triclinic La4Sc3InO12 (P-1) was studied in DFT (PBEsol), where its formation energy equals -3.39 eV per atom.
Within hybrid DFT (HSE06), Ti6CoS2 (P-62m) (remark: doubtful: it includes the strain energy of another functional's geometry) is found to have a formation energy of -0.79 eV per atom.
Within DFT (PBEsol), IrRhSn4 (P4/mmm) is found to have a formation energy of -0.38 eV per atom.
Within MACE-MPA-0 (machine-learned potential), tetragonal CaCoNiSiGe (P4mm) is found to have a formation energy of -0.57 eV per atom.
Within hybrid DFT (HSE06), triclinic ordered AuBTe0.25S0.25Se1.5 (P1) is found to have a formation energy of -0.01 eV per atom.
orthorhombic ordered Ta0.5Nb0.5W3 (Cmmm) was studied in DFT (PBEsol) (remark: doubtful: it relaxed to a cell whose proportions differ from the given one's by over 8%), where its formation energy equals -0.08 eV per atom.
orthorhombic SrSnSe2 (Pmc21) was studied in vdW-DF, where its formation energy equals -1.45 eV per atom.
trigonal Nb4IrRhAl6 (P-3m1) was studied in MS2 (remark: doubtful: it includes the strain energy of another functional's geometry), where its formation energy equals -0.63 eV per atom.